crystal; space group; theory; result
monoclinic Hg₂BrF; Cm; r2SCAN+rVV10; "valence-band density-of-states effective mass 1.1 m₀; effective DOS N_v (T = 300 K) 3e+19 per cm³; splitting of the top two valence bands 0.80 eV"
triclinic Fe₂AgBr₆Cl₂; P-1; r2SCAN+U+rVV10; "valence-band density-of-states effective mass 3.8 m₀; effective DOS N_v (T = 300 K) 1.8e+20 per cm³; energy separation to the next valence band of the same spin 0.12 eV"
triclinic Co(C₄H₆N₈)(N₃)₂; P-1; r2SCAN+rVV10; "valence-band density-of-states effective mass 8.4 m₀; effective DOS N_v (T = 300 K) 6.1e+20 per cm³; energy separation to the next valence band of the same spin 0.14 eV"
tetragonal Bi₂OSe₂; P4/nmm; HSE06+SOC; "valence-band density-of-states effective mass 1.1 m₀; effective DOS N_v (T = 300 K) 3e+19 per cm³"
monoclinic Sc₂CeI₆; C2/m; r2SCAN+rVV10; "valence-band density-of-states effective mass 8.7 m₀; effective DOS N_v (T = 300 K) 6.5e+20 per cm³; energy separation to the next valence band of the same spin 0.01 eV"
AgB2AsO6; C2/c; r2SCAN+rVV10; "valence-band density-of-states effective mass 10 m₀; effective DOS N_v (T = 300 K) 8.4e+20 per cm³; splitting of the top two valence bands 0.52 eV"
monoclinic SiTe (silicon monotelluride); C2; r2SCAN+rVV10; "valence-band density-of-states effective mass 1.2 m₀; effective DOS N_v (T = 300 K) 3.3e+19 per cm³; splitting of the top two valence bands 0.87 eV"
InS; C2/m; r2SCAN+rVV10; "valence-band density-of-states effective mass 0.70 m₀; effective DOS N_v (T = 300 K) 1.5e+19 per cm³; splitting of the top two valence bands 1.12 eV"
Sn3O4; P21/c; r2SCAN+rVV10; "valence-band density-of-states effective mass 3.7 m₀; effective DOS N_v (T = 300 K) 1.8e+20 per cm³; splitting of the top two valence bands 0.00 eV"
monoclinic IrHg₂Br₈; C2/m; r2SCAN+rVV10; "valence-band density-of-states effective mass 4.1 m₀; effective DOS N_v (T = 300 K) 2.1e+20 per cm³; energy separation to the next valence band of the same spin 0.00 eV"
monoclinic C₄H₅CdN₃O₆; P2₁/c; r2SCAN+rVV10; "valence-band density-of-states effective mass 9.2 m₀; effective DOS N_v (T = 300 K) 7e+20 per cm³; splitting of the top two valence bands 0.00 eV"
orthorhombic SrBi₂Ta₂O₉ (SBT); Cmc2₁; r2SCAN+rVV10; "valence-band density-of-states effective mass 7.3 m₀; effective DOS N_v (T = 300 K) 4.9e+20 per cm³; splitting of the top two valence bands 0.00 eV"
monoclinic Sb₃SBr₇; Cm; r2SCAN+rVV10; "valence-band density-of-states effective mass 4.8 m₀; effective DOS N_v (T = 300 K) 2.6e+20 per cm³; splitting of the top two valence bands 0.12 eV"
TbHoCl6; C2; r2SCAN+rVV10; "valence-band density-of-states effective mass 2.8 m₀; effective DOS N_v (T = 300 K) 1.2e+20 per cm³; splitting of the top two valence bands 0.20 eV"
orthorhombic C₂H₇NaO₄S₂; Pna2₁; r2SCAN+rVV10; "valence-band density-of-states effective mass 5.9 m₀; effective DOS N_v (T = 300 K) 3.6e+20 per cm³; splitting of the top two valence bands 0.00 eV"
C10H15CaNO9P2; P-1; r2SCAN+rVV10; "valence-band density-of-states effective mass 11 m₀; effective DOS N_v (T = 300 K) 8.8e+20 per cm³; splitting of the top two valence bands 0.01 eV"
orthorhombic OsRbCl₂F₆; Pmmn; r2SCAN+rVV10; "valence-band density-of-states effective mass 17 m₀; effective DOS N_v (T = 300 K) 1.7e+21 per cm³; energy separation to the next valence band of the same spin 0.00 eV"
MnZrS4; P2/m; r2SCAN+rVV10; "valence-band density-of-states effective mass 1.8 m₀; effective DOS N_v (T = 300 K) 5.9e+19 per cm³; energy separation to the next valence band of the same spin 0.04 eV"
In2(BF4)F; Cm; r2SCAN+rVV10; "valence-band density-of-states effective mass 4.2 m₀; effective DOS N_v (T = 300 K) 2.1e+20 per cm³; splitting of the top two valence bands 2.72 eV"
monoclinic IrNbSe₄; Cm; r2SCAN+rVV10; "valence-band density-of-states effective mass 2.7 m₀; effective DOS N_v (T = 300 K) 1.1e+20 per cm³; splitting of the top two valence bands 0.14 eV"
NaScAt4; P2/m; r2SCAN+rVV10; "valence-band density-of-states effective mass 2.4 m₀; effective DOS N_v (T = 300 K) 9.4e+19 per cm³; splitting of the top two valence bands 0.07 eV"
orthorhombic C₂H₆MgO₆ (magnesium formate dihydrate); Pbca; r2SCAN+rVV10; "valence-band density-of-states effective mass 9.8 m₀; effective DOS N_v (T = 300 K) 7.7e+20 per cm³; splitting of the top two valence bands 0.00 eV"
monoclinic In₄MnZnS₈; Cm; r2SCAN+rVV10; "valence-band density-of-states effective mass 3.8 m₀; effective DOS N_v (T = 300 K) 1.8e+20 per cm³; energy separation to the next valence band of the same spin 0.10 eV"
monoclinic YCmCl₆; C2; r2SCAN+rVV10; "valence-band density-of-states effective mass 1.7 m₀; effective DOS N_v (T = 300 K) 5.3e+19 per cm³; energy separation to the next valence band of the same spin 0.13 eV; energy separation between the spin-up and spin-down valence-band maxima 0.58 eV"
monoclinic C₈H₇KO₂S; P2₁/c; r2SCAN+rVV10; "valence-band density-of-states effective mass 7.6 m₀; effective DOS N_v (T = 300 K) 5.3e+20 per cm³; splitting of the top two valence bands 0.00 eV"
monoclinic CdAc₂Cl₈; C2/m; r2SCAN+rVV10; "valence-band density-of-states effective mass 8.4 m₀; effective DOS N_v (T = 300 K) 6.1e+20 per cm³; splitting of the top two valence bands 0.18 eV"
ZnHCl; P21/c; r2SCAN+rVV10; "valence-band density-of-states effective mass 3.0 m₀; effective DOS N_v (T = 300 K) 1.3e+20 per cm³; splitting of the top two valence bands 0.31 eV"
monoclinic CoTeCl; C2/m; r2SCAN+rVV10; "valence-band density-of-states effective mass 10 m₀; effective DOS N_v (T = 300 K) 8.2e+20 per cm³; splitting of the top two valence bands 0.19 eV"
IrBr3; C2/m; r2SCAN+rVV10; "valence-band density-of-states effective mass 1.8 m₀; effective DOS N_v (T = 300 K) 6.2e+19 per cm³; splitting of the top two valence bands 0.14 eV"
CuTcCl6; C2/m; r2SCAN+rVV10; "valence-band density-of-states effective mass 3.5 m₀; effective DOS N_v (T = 300 K) 1.6e+20 per cm³; energy separation to the next valence band of the same spin 0.25 eV"
triclinic PdLiCl₄; P-1; r2SCAN+rVV10; "valence-band density-of-states effective mass 12 m₀; effective DOS N_v (T = 300 K) 1e+21 per cm³; energy separation to the next valence band of the same spin 0.01 eV"
LiSO3Br; C2/m; r2SCAN+rVV10; "valence-band density-of-states effective mass 5.1 m₀; effective DOS N_v (T = 300 K) 2.9e+20 per cm³; splitting of the top two valence bands 0.18 eV"